Simulation summary

According to PBEsol at r2SCAN's lattice, O-site N next to O-site N in cassiterite (tin dioxide) (charge +2, C1 symmetry) has a d(N–N) at the defect of 1.277 Å. According to r2SCAN+rVV10, an N atom (bonded to N, and to 2 Ta of the surface) of intact adsorbed N2 on bare cubic TaN(100), distorted (coverage 0.65 per nm²) (remark: the thin slab distorts; the surface is metastable, as it has a lower form) has a d_N-N of 1.20 Å, a min. N-Ta bond length (to surface) of 2.01 Å, a maximum N–Ta bond distance to the substrate of 2.29 Å and a height h above the top non-H atom of the adsorbate-free slab of 1.1 Å.